DFT results

Calculations on ScTaO4 (P-4m2) (at 4.5 GPa) with GGA-PBEsol yield a ΔV/V of -2.159 %.